1. zinc-blende CdS (F-43m): DFT (PBEsol) maximum zone-centre phonon frequency ω_max of the modelled cell 284.9 cm^-1
2. AlPdZr (No. 74): DFT (PBEsol) maximum zone-centre phonon frequency ω_max of the modelled cell 442.8 cm^-1
3. YSe2 (yttrium diselenide) (No. 12): hybrid DFT (HSE06) maximum zone-centre phonon frequency ω_max of the modelled cell 298.9 cm^-1
4. Ge (germanium) (No. 63): PET-MAD-S 1.6 (machine-learned potential) maximum zone-centre phonon frequency ω_max of the modelled cell 290.4 cm^-1
5. BaCaO6SrW (No. 82): DFT (PBEsol) maximum zone-centre phonon frequency ω_max of the modelled cell 814.0 cm^-1
6. TlGaSe2 (thallium gallium diselenide) (No. 31): DFT (PBEsol) maximum zone-centre phonon frequency ω_max of the modelled cell 251.7 cm^-1
7. Ba3HfTiSnO9 (P3m1): DFT (r2SCAN) maximum zone-centre phonon frequency ω_max of the modelled cell 782.8 cm^-1, E_mix (ref. Ba3HfSn2O9 and Ba3HfTi2O9, both P-3m1) -1.105 meV per atom
8. Ba2N6TaV (No. 38): PET-OMat-S (machine-learned potential) maximum zone-centre phonon frequency ω_max of the modelled cell 1164 cm^-1
9. MgNiO2 (Pmmm), -1.5% uniaxial strain along [001]: rigid-ion Morse (force field) maximum zone-centre phonon frequency ω_max of the modelled cell 717.6 cm^-1, strain energy per atom 1.844 meV per atom, σ (uniaxial, tension positive) -4.332 GPa
10. Ba4Pd4TeSe3 (Imm2): DFT (PBEsol) maximum zone-centre phonon frequency ω_max of the modelled cell 181.5 cm^-1, E_mix (ref. BaPdTe and BaPdSe, both P63/mmc) 7.623 meV per atom
11. AlCoIrTa (No. 160), (110)-plane biaxial strain: -3%, cell clamped out of plane: DFT (PBEsol) maximum zone-centre phonon frequency ω_max of the modelled cell 352.2 cm^-1, largest single-site spin moment (m_max) 1.190 μ_B, strain energy per atom 46.68 meV per atom, mean in-plane stress σ∥ (positive = tensile) -19.10 GPa
12. O8PtSSe (No. 8): r2SCAN+D3(BJ) (remark: doubtful: it relaxed to a cell whose proportions differ from the given one's by over 8%) maximum zone-centre phonon frequency ω_max of the modelled cell 1346 cm^-1, E_mix (ref. PtS2O8 and PtSe2O8, both C2/m) 2.460 meV per atom
13. MnPt5 (No. 10): MACE-MPA-0 (machine-learned potential) maximum zone-centre phonon frequency ω_max of the modelled cell 198.7 cm^-1
14. LaSeF (lanthanum fluoride selenide) (No. 63): DFT (r2SCAN) maximum zone-centre phonon frequency ω_max of the modelled cell 381.0 cm^-1
15. K2SnCl6 (potassium hexachlorostannate) (No. 164): DFT (LDA) (remark: doubtful: it relaxed to a cell whose proportions differ from the given one's by over 8%) maximum zone-centre phonon frequency ω_max of the modelled cell 306.7 cm^-1
16. B2FeNi2Pt (No. 42): PET-OMat-S (machine-learned potential) maximum zone-centre phonon frequency ω_max of the modelled cell 542.7 cm^-1